First-principles data

An isolated 0.43 nm thick (0001) slab of hexagonal TaN (No. 187) (3 atomic layers, both faces Ta-terminated, 300 K, current along [1-100]) was studied in RPBE on rescaled r2SCAN geometries (remark: not checked against measurements; functionals differ widely on its moments), where its ballistic conductance per unit width for a Fermi level shift of -0.2 eV equals 9.64 G₀/nm, its ballistic conductance per unit width for a Fermi level shift of -0.1 eV equals 8.85 G₀/nm, its ballistic conductance per unit width for a Fermi level shift of +0.1 eV equals 5.90 G₀/nm and its ballistic conductance per unit width for a Fermi level shift of +0.2 eV equals 4.72 G₀/nm.

Within PBEsol on HSE06 geometries, Ag incorporated on the Ga sublattice in monoclinic ZnGaInO4 (No. 10) (Ga and Zn ordered in rows, charge -1, spin 1/2, about Cs symmetry, nucleus: O with 1 Ga at 1.82 Å, 2 Zn at 1.92 to 2.13 Å and 1 Ag at 2.22 Å, 2.22 Å from the atom with the most spin, mean of 2 alike) (remark: the sign means little, as η is near 1) is found to have a ¹⁷O CQ of 2.82 MHz.